tetragonal AlPt₂SbTi₂ [I4̄2d, #122] by r²SCAN -> ordinary refractive index 4.269, refractive index for polarisation parallel to the c-axis 4.280
monoclinic AlCuSeTe [Cc, #9] by r²SCAN -> refractive index for light polarized at θ = 51° from z and φ = 0° from x 2.796, n_b 2.807, refractive index for light polarized at θ = 39° from z and φ = 180° from x 2.815